First-principles data

Na2Li2SrBi2 [R-3m] by r2SCAN shifted to the HSE06 gap+SOC → theoretical optical absorption onset relative to Eg 0.35 eV, direct-transition absorption onset at α = 10 × 10⁴ cm⁻¹ 1.77 eV, direct absorption coefficient at 589 nm 33 per μm, ideal solar cell efficiency for a 0.5 μm thick absorber with direct absorption only 5.9 %
Br₆ClNb₃S [P3m1, no. 156] by r2SCAN+rVV10 shifted to the HSE06 gap → theoretical optical absorption onset relative to Eg 0.00 eV, direct-transition absorption onset at α = 10 × 10⁴ cm⁻¹ 1.84 eV, direct absorption coefficient at 589 nm 5.2 per μm, ideal solar cell efficiency for a 0.5 μm thick absorber with direct absorption only 30.1 %
RbK2TiCl6 [P1] by r2SCAN+U+rVV10 shifted to the HSE06 gap → theoretical optical absorption onset relative to Eg 1.88 eV, direct-transition absorption onset at α = 10 × 10⁴ cm⁻¹ 4.90 eV, direct absorption coefficient at 589 nm 0.00 per μm, ideal solar cell efficiency for a 0.5 μm thick absorber with direct absorption only 1.0 %
Ga2AlTe3 [C2/m] by r2SCAN+rVV10 shifted to the HSE06 gap → theoretical optical absorption onset relative to Eg 0.19 eV, direct-transition absorption onset at α = 10 × 10⁴ cm⁻¹ 2.86 eV, direct absorption coefficient at 589 nm 0.87 per μm, ideal solar cell efficiency for a 0.5 μm thick absorber with direct absorption only 18.0 %
AlCoMnO₄ [P4₁22, no. 91] by r2SCAN+U shifted to the HSE06 gap → theoretical optical absorption onset relative to Eg 0.13 eV, direct-transition absorption onset at α = 10 × 10⁴ cm⁻¹ 3.86 eV, direct absorption coefficient at 589 nm 0.00 per μm, ideal solar cell efficiency for a 0.5 μm thick absorber with direct absorption only 6.3 %
Ba4BiTe2Br [I4/mmm] by r2SCAN+rVV10 shifted to the HSE06 gap → theoretical optical absorption onset relative to Eg 0.06 eV, direct-transition absorption onset at α = 10 × 10⁴ cm⁻¹ 2.23 eV, direct absorption coefficient at 589 nm 8.9 per μm, ideal solar cell efficiency for a 0.5 μm thick absorber with direct absorption only 29.2 %
CoKSe₃U [Cmcm, no. 63] by r2SCAN+rVV10 shifted to the HSE06 gap → theoretical optical absorption onset relative to Eg 0.11 eV, direct-transition absorption onset at α = 10 × 10⁴ cm⁻¹ 1.94 eV, ideal solar cell efficiency for a 0.5 μm thick absorber with direct absorption only 25.1 %
Cd₂Na₃NpS₆ [C2/m, no. 12] by r2SCAN shifted to the HSE06 gap → theoretical optical absorption onset relative to Eg 0.15 eV, direct-transition absorption onset at α = 10 × 10⁴ cm⁻¹ 1.96 eV, direct absorption coefficient at 589 nm 13 per μm, ideal solar cell efficiency for a 0.5 μm thick absorber with direct absorption only 26.3 %
CuPdBr6 [C2/m] by r2SCAN+rVV10 shifted to the HSE06 gap → theoretical optical absorption onset relative to Eg 0.16 eV, direct-transition absorption onset at α = 10 × 10⁴ cm⁻¹ 1.69 eV, direct absorption coefficient at 589 nm 32 per μm, ideal solar cell efficiency for a 0.5 μm thick absorber with direct absorption only 27.8 %
Y7Cu3Te12 [P1] by r2SCAN+rVV10 shifted to the HSE06 gap → theoretical optical absorption onset relative to Eg 0.92 eV, direct-transition absorption onset at α = 10 × 10⁴ cm⁻¹ 2.13 eV, direct absorption coefficient at 589 nm 8.0 per μm, ideal solar cell efficiency for a 0.5 μm thick absorber with direct absorption only 11.2 %
Cr₂O₈PaTi [I4̄m2, no. 119] by r2SCAN+U shifted to the HSE06 gap → theoretical optical absorption onset relative to Eg 0.34 eV, direct-transition absorption onset at α = 10 × 10⁴ cm⁻¹ 2.76 eV, direct absorption coefficient at 589 nm 0.00 per μm, ideal solar cell efficiency for a 0.5 μm thick absorber with direct absorption only 9.5 %